DFT results

Ge(111):H, neutral Pb atom on Ge's site, slab model with a 1.25 nm² lateral cell by r²SCAN+rVV10 (remark: this method missed its lab check) => E_seg(8→1) (negative = favourable) 0.17 eV, segregation energy from the eighth atomic layer to the second atomic layer (negative if favourable) -0.04 eV, segregation energy E(L3) − E(L8) -0.07 eV, segregation energy from the eighth atomic layer to the fourth atomic layer (negative if favourable) -0.02 eV
Ge(111):H, neutral Se atom on Ge's site, slab model with a 1.25 nm² lateral cell by r²SCAN+rVV10 (remark: this method missed its lab check) => E_seg(8→1) (negative = favourable) -0.64 eV, segregation energy from the eighth atomic layer to the fourth atomic layer (negative if favourable) 0.03 eV, segregation energy from the eighth atomic layer to the top atomic layer, with that site's H gone to the gas as ½ H2 (negative if favourable) -1.34 eV